DFT results

Formula	Space group	System	Method	Remark	Formation energy [eV]
ScZrS	P4/nmm	neutral Sc on the S site (ScS), 24-atom simulation cell, with respect to the elemental phases	HSE	doubtful: it includes the strain energy of another functional's geometry	5.52
hexagonal LaBr3	-	neutral Br monovacancy (VBr), Br-rich limit, 24-atom supercell	GGA-PBEsol	-	3.49